compound  space group  case  theory  result
manganese tantalum oxide (Mn3Ta2O8)  C2/c, monoclinic  -  PBE+U  unit-cell edge length a 9.233 Å; unit-cell parameter b 8.651 Å; unit-cell edge length c 9.688 Å; conventional unit cell angle β 114.4 °
ordered In0.5Ga0.5AlO3  Cm, monoclinic  (010) biaxial strain, ε = -1.5%  DFT (PBEsol)  unit-cell edge length a 12.14 Å; unit-cell parameter b 3.099 Å; unit-cell edge length c 5.805 Å; mass density 5.229 g/cm³; avg. NN distance r_NN 1.838 Å; shortest Al nearest-neighbour distance 1.758 Å